compound & system & theory & remark & result \\
\hline
Y–Gd co-doped polar o-phase ZrO$_{2}$ (Pca2_1) with Y on 3.12% and Gd on 3.12% of cation sites, compensated by vacancies on 1.56% of O sites & no applied stress, random alloy modelled by one Zr$_{30}$YGdO$_{63}$ SQS, single-domain, axis convention: 1 the longest axis, 3 parallel to P on the fluorite-referenced branch & HSE06 hybrid DFT & not checked against measurements & elastic constant C11 333 GPa; elastic constant C22 385 GPa; elastic constant C33 384 GPa; elastic constant C23 127 GPa; elastic constant C13 100 GPa; elastic constant C12 131 GPa \\
polar orthorhombic Pca2_1 phase of HfO$_{2}$ with 12.5% of its cations replaced by La plane by plane in adjacent planes normal to its a axis and 3.12% of its O sites vacant for charge compensation & stress-free Hf$_{28}$La$_{4}$O$_{62}$ cell, monodomain, 1 = long axis, 3 = polarization direction with fluorite as the nonpolar reference & GGA-PBEsol & not checked against measurements & elastic constant C11 338 GPa; elastic constant C22 361 GPa; elastic constant C33 356 GPa; elastic constant C23 128 GPa; elastic constant C13 115 GPa; elastic constant C12 141 GPa \\
praseodymium-doped ZrO$_{2}$ in the polar Pca2_1 phase, Pr on 12.5% of cation sites with compensating V_O on 3.12% of O sites & no applied stress, random alloy modelled by one Zr$_{28}$Pr$_{4}$O$_{62}$ SQS, single-domain, axis convention: 1 the longest axis, 3 parallel to P on the fluorite-referenced branch & GGA-PBEsol & not checked against measurements; the polar phase is strongly distorted & elastic constant C11 297 GPa; elastic constant C22 374 GPa; elastic constant C33 359 GPa; elastic constant C23 133 GPa; elastic constant C13 95 GPa; elastic constant C12 120 GPa \\
polar orthorhombic (Pca21) Hf$_{0.5}$Zr$_{0.5}$O$_{2}$ with Gd on 12.5% of the cation sites and F on 6.25% of the anion sites & no applied stress, random alloy modelled by one Hf$_{14}$Zr$_{14}$Gd$_{4}$O$_{60}$F$_{4}$ SQS, single-domain, axis convention: 1 the longest axis, 3 parallel to P on the fluorite-referenced branch & r2SCAN+rVV10 & not checked against measurements & elastic constant C11 365 GPa; elastic constant C22 374 GPa; elastic constant C33 362 GPa; elastic constant C23 130 GPa; elastic constant C13 116 GPa; elastic constant C12 148 GPa \\
polar orthorhombic (Pca21) Hf0.75Zr0.25O2 with Ge on 6.25% of the cation sites & stress-free, one quasi-random Hf23Zr7Ge2O64 cell, single domain, axis 1 the long one and 3 along the polarization as counted from fluorite & HSE06 hybrid DFT & not checked against measurements & elastic constant C11 256 GPa; elastic constant C22 392 GPa; elastic constant C33 389 GPa; elastic constant C23 130 GPa; elastic constant C13 63 GPa; elastic constant C12 103 GPa \\
wurtzite ZnO with Na on 8.33% of the cation sites and Sc on 8.33% of the cation sites & stress-free, one quasi-random Zn40Na4Sc4O48 cell, single domain & GGA-PBEsol & not checked against measurements & elastic constant C11 181 GPa; elastic constant C12 113 GPa; elastic constant C13 98 GPa; elastic constant C33 164 GPa; elastic constant C44 34 GPa \\
wurtzite ZnO with Cd on 8.33% of the cation sites & (0001) film at -2% biaxial strain, one quasi-random Zn44Cd4O48 cell, single domain & GGA-PBEsol & not checked against measurements; the gap is narrow, which makes responses unsure & elastic constant C11 196 GPa; elastic constant C12 128 GPa; elastic constant C13 118 GPa; elastic constant C33 243 GPa; elastic constant C44 30 GPa \\
polar orthorhombic (Pca21) Hf$_{0.5}$Zr$_{0.5}$O$_{2}$ with La on 6.25% of the cation sites and Cl on 3.12% of the anion sites & no applied stress, random alloy modelled by one Hf$_{15}$Zr$_{15}$La$_{2}$O$_{62}$Cl$_{2}$ SQS, single-domain, axis convention: 1 the longest axis, 3 parallel to P on the fluorite-referenced branch & GGA-PBEsol & not checked against measurements & elastic constant C11 339 GPa; elastic constant C22 337 GPa; elastic constant C33 331 GPa; elastic constant C23 116 GPa; elastic constant C13 100 GPa; elastic constant C12 139 GPa \\